Calculated properties

| compound | case | theory | reaction entropy change ΔS at 298 K and a pressure of 1 bar [J/(mol K)] | vibrational zero-point term in Δ_rH [kJ mol⁻¹] |
|---|---|---|---|---|
| gas-phase ligand-exchange reaction RuF5 + GeH4 → RuHF4 + GeH3F | - | ωB97X-D3(BJ) | 16.9 | 2.3 |
| the gas-phase silylation Al(N(CH3)2)3 + Si2H6 → Al(N(CH3)2)2(SiH3) + SiH3N(CH3)2 | - | ωB97X-D3(BJ) | 37.3 | 1.8 |
| ligand-exchange reaction (COD)Pt(CH3)2 + BCl3 → (COD)Pt(CH3)Cl + BCl2CH3 in the gas phase | cod: 1,5-cyclooctadiene | ωB97X-D3(BJ) | 18.7 | 2.3 |
| gas-phase abstraction Rh(cod)Cp + F → Rh(cyclo[CH2CH2CHCHCH2CHCHCH])Cp + HF | cod: 1,5-cyclooctadiene | ωB97X-D3(BJ) | 26.0 | -13.1 |
| the gas-phase abstraction Ir(acac)(CO)2 + O → Ir(CH3C(O)CHC(CH2)O)(CO)2 + OH | acac: acetylacetonate | ωB97X-D3(BJ) | 24.8 | -12.6 |
| gas-phase reaction Ti(CH3)Cl3 + CH3OH → Ti(CH3O)Cl3 + CH4 | - | ωB97X-D3(BJ) | -17.7 | 0.9 |
| gas-phase ligand transfer Mo(allyl)Cp(CO)2 + BCl3 → MoCpCl(CO)2 + BCl2CH2CHCH2 | - | ωB97X-D3(BJ) | 54.6 | -5.0 |
| gas-phase ligand-exchange reaction HfHF3 + SiH4 → HfH2F2 + SiH3F | - | ωB97X-D3(BJ) | 14.8 | 0.1 |